Simulation summary

| formula | case | method | remark | result |
|---|---|---|---|---|
| hydroxylated MgO(111), with 13.1 bridging OH per nm² | band of the rock of CH3 bonded to N (mixed with the antisymmetric N-C stretch of CH3 bonded to N; the 3rd highest in wavenumber of 3 such; 6 modes per cell) at the reacting site after the step O-H* + Hf(NMe2)4 → O-Hf(NMe2)3* + HNMe2, 0.9 nm² cell | GGA-PBEsol | such values missed their lab check in r2SCAN+rVV10; the product may have lower forms | intensity-weighted mean harmonic frequency 1038 cm⁻¹ |
| splitting of Mo(PF₃)₆* into Mo(PF₃)₅* and PF₃* on the (110) face of molybdenum with preadsorbed hydrogen at 4.6 × 10¹⁴ cm⁻² | A = 1.75 nm² | optB88-vdW//rev-vdW-DF2 | the same calculation in rev-vdW-DF2 missed its lab check on clean surfaces' barriers; any barrier to entering the layer is left out; only an estimate, as no saddle converged | apparent activation barrier, referenced to the gas-phase reactant -0.68 eV |